Calculations on the Hf-Nb-Pt compound Hf$_3$Nb$_3$Pt$_2$ in Pmm2, #25 (-3% axial strain in the [010] direction) with AM05 yield a density of states within about 0.2 eV of the Fermi level of 0.646 states/eV per atom.

Calculations on the Hf-V-W compound Hf$_2$VW$_3$ in P4/mmm, #123 with r2SCAN+SOC yield a density of states within about 0.2 eV of the Fermi level of 1.276 states/eV per atom.

With DFT (r2SCAN), we obtain for ytterbium iron germanide (YbFe$_2$Ge$_2$) in I4/mmm, #139 (without spin polarization) a lattice constant a of 3.986 Å and a lattice constant c of 9.917 Å. Experiment gives YbFe2Ge2 (CeAl2Ga2 type, I4/mmm) a = 3.924, c = 10.503 Å.

Calculations on the Cr-Ga compound CrGa in Fd$\bar{3}$m, #227 (using the CrAl cell parameters) with PBEsol+DMFT yield a largest lasting moment of a d shell in the paramagnet of 0.642 μB, a largest instantaneous moment of a d shell of 2.252 μB and a mass enhancement of the quasiparticles of 1.674.

Calculations on AlB2-type VB2 in P6/mmm (-2.4% biaxial strain in the (0001) plane, other dimensions held) with PET-OMat-S (machine-learned potential) (remark: without LO-TO splitting) yield a highest zone-center phonon of 1008 cm⁻¹.

With DFT (LDA), we obtain for C$_7$H$_5$Sb in Pc, #7 (remark: doubtful: it includes the strain energy of another functional's geometry) a formation energy of 0.40 eV per atom.

Calculations on V$_2$S$_3$Se in P3m1, #156 (using the Cr$_2$S$_3$Se cell parameters) with HSE06+D3(BJ) yield a magnetic moment of 0.33 μB per atom.

Calculations on AgAlSe$_2$O$_8$ in C2/m, #12 (6 GPa) with sX-LDA yield a calculated band gap of 4.46 eV.

With DFT (PBEsol), we obtain for V3Cr2C2N3 in R3m a density of 6.287 g/cm³, a mean distance to the nearest neighbour of 2.023 Å, a lattice constant a of 2.897 Å, a lattice constant c of 35.19 Å and a mean distance from the V site to its 6 nearest neighbours of 2.050 Å.

Calculations on potassium lithium thallium arsenide (KLiTlAs) in R3m, #160 with PET-OMAD-S (machine-learned potential) yield a volume of 27.4 Å³ per atom.

Calculations on the Ba-Pt-Cu compound BaPt$_3$Cu$_2$ in P6/mmm, #191 (+1.2% axial strain in the [0001] direction) with mBEEF yield a density of states within about 0.2 eV of the Fermi level of 0.463 states/eV per atom.

With optB86b-vdW, we obtain for the Sc-Ir-Al compound ScIr$_2$Al in Fm$\bar{3}$m, #225 a density of states within about 0.2 eV of the Fermi level of 0.074 states/eV per atom, a shear modulus (Hill average) of 111.0 GPa, a Young's modulus (Hill average) of 282.2 GPa, an elastic constant C11 of 347.1 GPa, an elastic constant C12 of 135.8 GPa and an elastic constant C44 of 114.6 GPa.